First-principles data

At the HSE06 ΔSCF on r2SCAN+rVV10 geometries level, a surface Hf atom (bonded to 5 O, and to F of the adsorbate; 4.0 Å below the adsorbate-free surface's top heavy atom) beside reacted XeF2 (split into Xe (with no bond to the surface) and 2 × F (on Hf)) on amorphous HfO2 with 6.7 F per nm² (coverage 0.84 per nm²) (remark: its lab check passed, but had no case like this; one small patch, and a learned potential made the glass; the surface is metastable, as it has a lower form; other products may be lower; less sure for a transition metal in a compound) shows a Hf 4f7/2 chemical shift referenced to the substrate's own Hf 4f7/2 line of 0.43 eV.